tetragonal inverse spinel magnesium orthostannate by GW (G0W0@r²SCAN) -> theoretical Eg 5.78 eV